Calculated properties

r2SCAN+U+rVV10 predicts that Br6Mg2V (C2/m) has a V_zz at the Mg nucleus of 0.107 ×10²¹ V/m², an asymmetry parameter η of the Mg EFG tensor of 0.05, a Mg quadrupolar coupling constant C_Q (absolute value) of 0.514 MHz, a frequency of the uppermost Mg NQR line of 0.154 MHz, a V_zz at the V nucleus of -0.185 ×10²¹ V/m² and an asymmetry parameter η of the V EFG tensor of 0.48. r2SCAN+rVV10 gives SbSe2Sn6Te3 (C2/m) an intraband plasma frequency of 3.47 eV, a root-mean-square Fermi velocity of 6.41 ×10⁵ m/s, a ρλ of 28.8 ×10⁻¹⁶ Ω m², a lowest free-carrier plasma energy of 3.29 eV, a highest plasma frequency ω_p in any direction of 3.75 eV and a resistivity × MFP along the best axis of 25.6 ×10⁻¹⁶ Ω m². DFT-HSE06 gives AgCuIn10S16 (P-4m2) a theoretical band-gap energy (incl. SOC) of 0.91 eV. DFT-r2SCAN predicts that Hf4C2AsTe (P-6m2) has an unscreened free-electron (Drude) plasma energy of 3.61 eV, a minimum unscreened ħω_p over polarizations of 2.06 eV, an energy of the lowest plasmon mode of 19.86 eV, an absorptance averaged over the solar spectrum in the opaque limit of 50 %, a visible transmittance T_vis at a film thickness of 10 nm of 35 % and a width of the hyperbolic region of 0.00 eV. DFT-r2SCAN gives GaCr3S5 (P1) an elastic modulus c44 of 26.0 GPa, an elastic modulus c55 of 42.3 GPa, an elastic modulus c66 of 23.6 GPa, an elastic modulus c14 of 0.6 GPa, an elastic modulus c15 of 0.0 GPa and an elastic modulus c16 of 0.2 GPa. r2SCAN+U gives AsMnO2 (P-1) a largest local spin moment inside an integration sphere of 3.46 μ_B. DFT-r2SCAN gives Ga2Ni (Fm-3m) a L* of 75, a CIE a* of 9, a b* coordinate in CIELAB colour space of 1 and a C* (CIELAB color) of 9. r2SCAN+rVV10 shifted to the HSE06 gap predicts that ClSTl3 (C2/m) has a refractive index at 589 nm at 21° to the c axis of 3.25, a b-axis refractive index at 589 nm of 3.41 and a refractive index at 589 nm in a direction 13° from the a axis of 3.73. DFT-r2SCAN gives Pd5Au5Al2 (C2/m) a ⟨q_Bader⟩(Pd) of -0.37 e, a ⟨q_Bader⟩(Au) of -0.40 e and a ⟨q_Bader⟩(Al) of 1.92 e. r2SCAN+rVV10 gives BaP2Sc2 (I4/mmm) a Ba 5p orbital occupancy per atom of 6.0, a Ba 5p-band center vs. E_F (occupied states) of -14.36 eV, a Sc 3d orbital occupancy per atom of 1.9, a Sc 3d-band center vs. E_F (occupied states) of -2.29 eV, a P 3p orbital occupancy per atom of 4.3 and a P 3p-band center vs. E_F (occupied states) of -3.15 eV. r2SCAN+rVV10 gives K2Na2NpS4 (C2/m) an average Bader volume per K atom of 21.7 Å³, an average Bader volume per Na atom of 10.1 Å³, an average Bader volume per Np atom of 19.8 Å³ and an average Bader volume per S atom of 37.6 Å³. DFT-r2SCAN gives Ca4PdSn8 (Pmm2) a DOS at E_F with SOC of 0.50 per eV per atom.